{"compound": "InAl₅P₂As₄", "space_group": "Pm", "system": "Cd substituting for In, 1/4 substitution", "method": "DFT-HSE06", "calculated gap between filled and empty levels [eV]": 0.000}
{"compound": "LiSr₄B₃N₆", "space_group": "Im-3m", "system": "neutral N vacancy, calculated in a cell of 28 atoms", "method": "DD-RSH-CAM", "calculated gap between filled and empty levels [eV]": 0.000, "net spin moment of the cell [μB]": 1, "largest spin moment on one atom [μB]": 0.103}
{"compound": "BaLaNiRuO₆", "space_group": "I-4", "system": "Cr substituting for Ru, 1/4 substitution", "method": "r²SCAN0", "calculated gap between filled and empty levels [eV]": 2.813, "net spin moment of the cell [μB]": 18, "largest spin moment on one atom [μB]": 1.908}
{"compound": "rhombohedral La₂MnNiO₆", "system": "Co substituting for Ni, 1/4 substitution", "method": "DFT-HSE06", "remark": "doubtful: the run may have ended in a false, metastable or unconverged electronic or spin state", "calculated gap between filled and empty levels [eV]": 0.000, "net spin moment of the cell [μB]": 19, "largest spin moment on one atom [μB]": 3.124}
{"compound": "ZrGeSiN4", "space_group": "I212121", "system": "Bi substituting for Ge, 1 in 4", "method": "DFT-HSE06", "calculated gap between filled and empty levels [eV]": 0.000}
{"compound": "BaZrWN4", "space_group": "P21/m", "system": "neutral W-on-Zr antisite, 28-atom cell", "method": "DD-RSH-CAM", "calculated gap between filled and empty levels [eV]": 1.615}
{"compound": "Pb₇STe₆", "space_group": "P-1", "system": "neutral Pb-on-Te antisite defect (site 2 of 3), calculated in a cell of 28 atoms", "method": "DFT-PBEsol", "calculated gap between filled and empty levels [eV]": 0.000}
{"compound": "Ta₂Ir₂AlSb", "space_group": "Fdd2", "system": "neutral Ta-on-Al antisite defect, calculated in a cell of 24 atoms", "method": "HLE16", "calculated gap between filled and empty levels [eV]": 0.000}